Computed values

Crystal; Case; Method; Remark; BE(Rh 3d5/2) relative to the Fermi edge with single-line experimental calibration [eV]; Rh 3d5/2 binding energy shift relative to the substrate peak [eV]; Initial-state contribution to the substrate-referenced rhodium 3d5/2 binding-energy shift [eV]; ΔBE_final(Rh 3d5/2) vs. substrate peak [eV]
bare (111)-oriented rhodium surface; "surface Rh atom (bonded to H and 9 Rh; level with the adsorbate-free surface's top heavy atom; one of 2 alike) beside the adsorbed product of the step NH2* → NH* + H* (earlier: NH2 is adsorbed alone), surface concentration Γ = 1.01 nm⁻²"; r2SCAN ΔSCF on r2SCAN+rVV10 geometries; the product may have lower forms; 306.83; -0.39; -0.44; 0.05